Computed values

Calculations on the B interstitial (B_i) in P1 S2 Sc3 (Immm, #71) with r2SCAN yield a B binding energy (one added atom) of -2.63 eV, a partial atomic volume of a single added B atom of 8.8 Å³ and a total magnetic moment of the cell with one extra B atom relative to the pristine cell of 0.00 μB. With r2SCAN, we obtain for the B interstitial (B_i) in N6 W5 (P6_3/mcm, #193) (remark: with one N atom pushed out of its site) a B binding energy (one added atom) of -2.57 eV and a partial atomic volume of a single added B atom of 10.8 Å³. Calculations on the B interstitial (B_i) in N1 Zr6 (P-31m, #162) with r2SCAN yield a B binding energy (one added atom) of 0.64 eV, a partial atomic volume of a single added B atom of 9.5 Å³ and a total magnetic moment of the cell with one extra B atom relative to the pristine cell of 0.00 μB. Calculations on interstitial B in Ca2Pd9As3 (C2/c) with r2SCAN yield a B binding energy (one added atom) of -0.63 eV, a partial atomic volume of a single added B atom of 12.8 Å³ and a total magnetic moment of the cell with one extra B atom relative to the pristine cell of 0.00 μB. Calculations on the B interstitial (B_i) in Ge1 Ta1 (P2_13, #198) with r2SCAN yield a B binding energy (one added atom) of -1.19 eV, a partial atomic volume of a single added B atom of 3.5 Å³ and a total magnetic moment of the cell with one extra B atom relative to the pristine cell of 0.00 μB. Calculations on the B interstitial (B_i) in C4 Ti2 V3 (C2/m, #12) with r2SCAN yield a B binding energy (one added atom) of 0.01 eV, a partial atomic volume of a single added B atom of 4.5 Å³ and a total magnetic moment of the cell with one extra B atom relative to the pristine cell of 0.00 μB. Calculations on interstitial B in Sr5La5CuNi4O20 (P1) with r²SCAN+U yield a B binding energy (one added atom) of 3.77 eV, a partial atomic volume of a single added B atom of 28.4 Å³ and a total magnetic moment of the cell with one extra B atom relative to the pristine cell of 3 μB. With r2SCAN, we obtain for the B interstitial (B_i) in Al1 C3 Ti4 (P6_3/mmc, #194) a B binding energy (one added atom) of -0.41 eV, a partial atomic volume of a single added B atom of -2.8 Å³ and a total magnetic moment of the cell with one extra B atom relative to the pristine cell of 0.00 μB. Calculations on the B interstitial (B_i) in In1 N1 Zr3 (Cmcm, #63) with r2SCAN yield a B binding energy (one added atom) of -0.75 eV, a partial atomic volume of a single added B atom of 7.6 Å³ and a total magnetic moment of the cell with one extra B atom relative to the pristine cell of 0.00 μB. With r2SCAN, we obtain for the B interstitial (B_i) in epsilon-Ag3Sn a B binding energy (one added atom) of -2.56 eV, a partial atomic volume of a single added B atom of 11.7 Å³ and a total magnetic moment of the cell with one extra B atom relative to the pristine cell of 0.00 μB. Calculations on the B interstitial (B_i) in N5 Zr6 (C2/m, #12) with r2SCAN yield a B binding energy (one added atom) of 1.09 eV, a partial atomic volume of a single added B atom of 4.6 Å³ and a total magnetic moment of the cell with one extra B atom relative to the pristine cell of 0.00 μB. Calculations on the B interstitial (B_i) in Ge1 La1 Mg1 Si1 (I4_1/amd, #141) with r2SCAN (remark: with the framework broken) yield a B binding energy (one added atom) of -2.14 eV. With r2SCAN, we obtain for interstitial B in Hf2Se (P63/mmc) a B binding energy (one added atom) of 1.03 eV, a partial atomic volume of a single added B atom of 8.1 Å³ and a total magnetic moment of the cell with one extra B atom relative to the pristine cell of 0.00 μB. With r2SCAN, we obtain for the B interstitial (B_i) in C1 O2 Ti6 (P-31m, #162) a B binding energy (one added atom) of 1.11 eV, a partial atomic volume of a single added B atom of 4.7 Å³ and a total magnetic moment of the cell with one extra B atom relative to the pristine cell of 0.00 μB. With r2SCAN, we obtain for interstitial B in Ca2GdO3 (P-3m1) (remark: with one O atom pushed out of its site) a B binding energy (one added atom) of -2.23 eV and a partial atomic volume of a single added B atom of 22.7 Å³. Calculations on the B interstitial (B_i) in Al2 Ni6 Zr3 (Im-3m, #229) with r2SCAN yield a B binding energy (one added atom) of 1.41 eV, a partial atomic volume of a single added B atom of 4.3 Å³ and a total magnetic moment of the cell with one extra B atom relative to the pristine cell of 0.00 μB. Calculations on interstitial B in MgSi (P21/m) with r2SCAN (remark: with the framework broken) yield a B binding energy (one added atom) of -1.20 eV.